Simulation summary

Compound & Space group & Case & Method & Remark & Result \\
\hline
h-BN & - & $\mathrm{N_{B}}$, at the measured lattice, charge +1, spin 1/2, about D3h symmetry, nucleus: N with 1 N at 1.38 Å and 2 B at 1.48 Å, 1.38 Å from the atom with the most spin, mean of 3 alike & r²SCAN on HSE06 geometries & in a test radical the isotropic part was over 25% off the all-electron value & isotropic ¹⁴N hyperfine coupling a 3.83 MHz; axial ¹⁴N hyperfine coupling b (A∥ = a + 2b) 6.86 MHz \\
wurtzite AlN & P6$_3$mc, hexagonal & $\mathrm{B_{Al}}$–$\mathrm{Zr_{Al}}$, charge 0, spin 1/2, about C1 symmetry, nucleus: N with 3 Al at 1.86 to 1.87 Å and 1 Zr at 2.11 Å, 2.11 Å from the atom with the most spin & DD-PBE0 on HSE06 geometries & - & isotropic ¹⁴N hyperfine coupling a -1.47 MHz; axial ¹⁴N hyperfine coupling b (A∥ = a + 2b) 1.70 MHz; quadrupole coupling eQVzz/h of ¹⁴N -0.67 MHz; net spin on the atom (in its Voronoi cell) 0.043 electrons \\
β-Si3N4 & P63/m & interstitial Ir, charge 0, spin 1/2, about C1 symmetry, nucleus: N with 3 Si at 1.75 Å, 2.76 Å from the atom with the most spin & DD-PBE0 on HSE06 geometries & - & isotropic ¹⁴N hyperfine coupling a 7.04 MHz; axial ¹⁴N hyperfine coupling b (A∥ = a + 2b) 1.80 MHz; quadrupole coupling eQVzz/h of ¹⁴N -1.74 MHz; net spin on the atom (in its Voronoi cell) 0.039 electrons \\
hexagonal GaN & - & $\mathrm{Au_{i}}$, charge 0, spin 1/2, about C1 symmetry, nucleus: N with 4 Ga at 1.91 to 1.97 Å, 1.91 Å from the atom with the most spin & DD-PBE0 on HSE06 geometries & - & isotropic ¹⁴N hyperfine coupling a 31.4 MHz; axial ¹⁴N hyperfine coupling b (A∥ = a + 2b) 4.33 MHz; quadrupole coupling eQVzz/h of ¹⁴N -1.15 MHz; net spin on the atom (in its Voronoi cell) 0.086 electrons \\